Computed values

| formula | system | theory | remark | result |
|---|---|---|---|---|
| the product complex of the gas-phase ligand exchange Ir(acac)(cod) + Al(CH3)2Cl → Ir(cod)Cl + Al(acac)(CH3)2 | singlet; acac: acetylacetonate, cod: 1,5-cyclooctadiene | PW6B95-D3(BJ)//ωB97X-D3(BJ) | not checked against measurements | ΔH(298 K) relative to separated reactants -172.5 kJ/mol |
| H* on Cl-precovered, Al/Rh-terminated RhAl(110) (6.9 Cl/nm²) | 1.01 nm² cell | rev-vdW-DF2 | - | net adsorbate charge (Bader partitioning of the electron density) -0.32 e; change in surface work function after adsorption 0.01 eV; top harmonic vibrational frequency of the adsorbed species 1109 cm-1 |
| zeta-niobium(V) oxide | Co interstitial defect | DD-RSH-CAM | a lower state may be missing; this method missed its lab check on levels | free-to-bound emission linewidth at room temperature (electron capture in charge state +3) 0.69 eV |
| amorphous phase of In-Ga-Zn-O with 10:1:1 cation stoichiometry | O atom (of a hydroxyl; neighbours Ga at 1.86 Å (which has 5 O), In at 2.24 Å (6 O); H at 0.996 Å; 1.0 Å from the defect) at interstitial H (charge +1; as a hydroxyl; nearest metals Ga at 2.4 Å, In at 2.6 Å, In at 2.8 Å, In at 2.9 Å and Zn at 3.2 Å), 1 eV broadening, energy scale calibrated to ZnO's measured peak | r²SCAN with a full core hole | not checked against measurements; a learned potential made the glass; includes a lasting rearrangement of the glass | cross section at the 1st of 3 maxima in the O K-edge NEXAFS spectrum 0.97 Mb; σ_peak (O K-edge, 2nd of 3 peaks) 1.67 Mb; oxygen K-edge X-ray absorption cross section at peak 3 of 3 0.34 Mb |